Simulation summary

[PBEsol+DMFT] MoMnSe4 (C2/m, #12): maximum dynamically screened moment of a d shell in the paramagnetic state = 2.797 μB, maximum equal-time d-shell moment = 3.128 μB
[PBEsol+DMFT] MnAu3 (Pm-3m, #221) (remark: not the ground state): maximum dynamically screened moment of a d shell in the paramagnetic state = 3.942 μB, maximum equal-time d-shell moment = 4.006 μB